DFT results

Calculations on a native O interstitial neighboring Sn substituting for Hf in m-hafnium oxide (charge +1, spin 1/2, about C1 symmetry, nucleus: O with 1 O at 1.37 Å and 2 Hf at 2.16 to 2.55 Å, part of the defect and with the most spin) with r2SCAN on HSE06 geometries yield a Voronoi spin population of the atom of 0.497 electrons.